Computed values

We ran DFT (r2SCAN) on elpasolite ScLiK2F6 and found that its E_f is -3.61 eV per atom.
When SrZrN2 in I-42d is calculated with DFT (r2SCAN), the E_f is -1.48 eV per atom.
We ran DFT (r2SCAN) on Ti4Se5S in C2/m and found that its E_f is -1.32 eV per atom.
When niobium ruthenium boride (NbRuB) in Pmma, orthorhombic is calculated with DFT (r2SCAN), the E_f is -0.63 eV per atom.
When rubidium potassium uranium bromide (RbK2UBr6) in R3, rhombohedral is calculated with r2SCAN+U, the E_f is -1.92 eV per atom.
When VCrGa intermetallic in I4mm, tetragonal is calculated with DFT (r2SCAN), the E_f is -0.21 eV per atom.
When radium yttrium chromium oxide (Ra2YCr3O8) in P4/mmm, tetragonal is calculated with r2SCAN+U, the E_f is -2.71 eV per atom.
When TaNi6Sn intermetallic in P4/mmm, tetragonal is calculated with DFT (r2SCAN), the E_f is -0.24 eV per atom.